Na₂LiNpCl₈ (space group No. 10); r2SCAN+rVV10; J_s: 0.075 T
Sc2HfZn6 (space group P6/mmm); DFT (r2SCAN); J_s: 0.060 T; spin polarization of the density of states at the Fermi level: -2 %
La₂AuGe (space group No. 225); DFT (r2SCAN); J_s: 0.095 T; spin polarization of the density of states at the Fermi level: 50 %
Cs2AmF6 (space group P-3m1); DFT (r2SCAN); J_s: 0.31 T
V₂O₃(OH)₂ (space group No. 12); r2SCAN+U+rVV10; J_s: 0.27 T
Sc₆VO₁₂ (space group No. 148); DFT (r2SCAN); J_s: 0.055 T; spin polarization of the density of states at the Fermi level: -91 %
CuCr₂O₅ (space group No. 15); r2SCAN+U; J_s: 0.44 T
RbPu₂F₈ (space group No. 12); r2SCAN+U; J_s: 0.61 T; spin polarization of the density of states at the Fermi level: 100 %
RbPb₂CeBr₈ (space group No. 10); r2SCAN+U; J_s: 0.025 T
SrLa₂Pt (space group No. 166); DFT (r2SCAN); J_s: 0.033 T; spin polarization of the density of states at the Fermi level: 21 %
Eu₂BN₂I (space group No. 11); DFT (r2SCAN); J_s: 1.19 T
AgNiPuO₆ (space group No. 163); r2SCAN+U; J_s: 0.11 T; spin polarization of the density of states at the Fermi level: -16 %